gaseous GeMe2(NMe2), name: (dimethylamido)dimethylgermanium / binary-encounter-Bethe (BEB) theory on Hartree-Fock orbitals with an ωB97M-V threshold (remark: not checked against measurements) / peak total electron-impact ionisation cross-section 17.3 Å² / electron energy E_max at peak ionization cross section 71 eV
gaseous AlO2, name: aluminium dioxide / binary-encounter-Bethe (BEB) theory on Hartree-Fock orbitals with an ωB97M-V threshold (remark: not checked against measurements) / peak total electron-impact ionisation cross-section 5.51 Å² / electron energy E_max at peak ionization cross section 84 eV
gaseous Ru(dmpd), name: (2,4-dimethylpentadienyl)ruthenium / binary-encounter-Bethe (BEB) theory on Hartree-Fock orbitals with an ωB97M-V threshold (remark: not checked against measurements; Hartree-Fock's electronic state may differ from DFT's) / peak total electron-impact ionisation cross-section 23.7 Å² / electron energy E_max at peak ionization cross section 72 eV
gaseous Ru(acac)(CO), name: (acetylacetonato)(carbonyl)ruthenium / binary-encounter-Bethe (BEB) theory on Hartree-Fock orbitals with an ωB97M-V threshold (remark: not checked against measurements; Hartree-Fock's electronic state may differ from DFT's) / peak total electron-impact ionisation cross-section 21.8 Å² / electron energy E_max at peak ionization cross section 84 eV
gaseous GaCl(NH2), name: amidochlorogallium / binary-encounter-Bethe (BEB) theory on Hartree-Fock orbitals with an ωB97M-V threshold (remark: not checked against measurements) / peak total electron-impact ionisation cross-section 8.62 Å² / electron energy E_max at peak ionization cross section 73 eV
gaseous TaCl4(NSi2H6), name: tetrachloro(disilylamido)tantalum / binary-encounter-Bethe (BEB) theory on Hartree-Fock orbitals with an ωB97M-V threshold (remark: not checked against measurements; Hartree-Fock's electronic state may differ from DFT's) / peak total electron-impact ionisation cross-section 24.9 Å² / electron energy E_max at peak ionization cross section 70 eV
gaseous PbMe, name: methyllead / binary-encounter-Bethe (BEB) theory on Hartree-Fock orbitals with an ωB97M-V threshold (remark: not checked against measurements; too low, as an outer core shell is left out) / peak total electron-impact ionisation cross-section 8.28 Å² / electron energy E_max at peak ionization cross section 52 eV
gaseous TiF4, name: titanium tetrafluoride / binary-encounter-Bethe (BEB) theory on Hartree-Fock orbitals with an ωB97M-V threshold (remark: not checked against measurements; Hartree-Fock's electronic state may differ from DFT's) / peak total electron-impact ionisation cross-section 6.53 Å² / electron energy E_max at peak ionization cross section 126 eV